At the r²SCAN-L level, wurtz-stannite Ag2CdSiS4 shows a mean nuclear magnetic shielding of cadmium-113 of 3322 ppm and a range of ¹¹³Cd NMR shieldings across sites of 0 ppm.